{"formula": "short-circuited RuAl(001)/Ga₀.₆₇Sc₀.₃₃N(0001)/RuAl(001) capacitor with a wurtzite film and Al-terminated electrodes", "case": "8 cation planes thick, ordered alloy with zigzag chains of the rarer cation, CsCl-type RuAl strained to fit the film, abrupt single-domain model, at the interface that the polarization points away from", "xc": "r2SCAN+rVV10", "remark": "not checked against measurements", "areal density of contacts between nitrogen in the film and aluminum in the electrode [per nm²]": 10.6, "minimum d(N–Al) across the interface (film N, electrode Al) [Å]": 1.89, "average N(film)–Al(electrode) contact distance [Å]": 1.96, "areal density of contacts between gallium in the film and aluminum in the electrode [per nm²]": 4.7, "minimum d(Ga–Al) across the interface (film Ga, electrode Al) [Å]": 2.88, "average Ga(film)–Al(electrode) contact distance [Å]": 2.89}